crystal & system & method & remark & E(+1/0) − E$_{V}$, with E$_{V}$ of amorphous In$_{2}$O$_{3}$ [eV] \\
\hline
In_Hf defect near the interface between amorphous HfO$_{2}$ and the amorphous In$_{2}$O$_{3}$ beneath it & at a depth of 0.4 Å in amorphous HfO$_{2}$ from interface 1, 6-fold coordinated by O & HISS & one site in one model; a metastable level in HSE06; involves a charge at which the stack's own anions bond to each other; the same calculation in HSE06 missed its lab check & 2.52 \\